First-principles data

Compound; Space group; System; Functional; Remark; Isotropic hyperfine parameter a for ²⁷Al [MHz]; b(²⁷Al) = (A∥ − A_iso)/2 [MHz]
wurtzite AlN; P63mc; platinum substitutional on aluminum, charge +2, spin 1/2, about Cs symmetry, nucleus: Al with 4 N at 1.87 to 1.96 Å, 3.25 Å from the atom with the most spin, mean of 2 alike; PBEsol on HSE06 geometries; the isotropic part lacks core polarization; 6.20; 0.91